DFT results

ZrPdSi2 in Pmn21 (uniaxial strain ∥ [001]: +1%) was studied in PET-MAD-S 1.6 (machine-learned potential), where its volume equals 15.7 Å³ per atom.
Within DFT (PBE), Pt2Cu3 in R-3m (biaxial ε∥ = -1%, (11-20) plane) is found to have a theoretical band gap of 0.00 eV.
Within DFT (PBEsol), Cd3GaN in Pm-3m is found to have a lowest optical phonon at the zone centre (negative if imaginary) of -36.11 cm⁻¹.
Nb2CB in R-3m (lattice parameters set to Mo2CB values) was studied in r2SCAN meta-GGA, where its density of states within about 0.2 eV of the Fermi level equals 0.348 states/eV per atom and its mean Fermi velocity equals 5.572 10⁵ m/s.